Computed values

| Formula | System | Method | Remark | Result |
|---|---|---|---|---|
| adsorbate-free Rh(111) | Si atom (in BrSi; bonded to Br, and to 3 Rh of the surface) of reacted SiBr4 (split into BrSi (on Rh) and 3 × Br (on Rh)), areal coverage of 1.01 per square nanometer | r2SCAN+rVV10 | other products may be lower | Si–Br bond length 2.20 angstrom; shortest adsorbate–surface Si–Rh distance 2.24 angstrom; longest adsorbate–surface Si–Rh bond 2.34 angstrom; perpendicular height above the outermost heavy atom of the adsorbate-free substrate 1.7 angstrom |
| dimerized Si(100) (2×1) with a monolayer of Br, one on each dimer atom | surface Si atom (bonded to Br and 3 Si; 2.1 Å below the surface's top heavy atom; one of 8 alike) | r2SCAN+rVV10 | - | Si–Br bond length 2.22 angstrom; smallest bonded Si–Si distance 2.35 angstrom; length of the longest silicon–silicon bond 2.42 angstrom |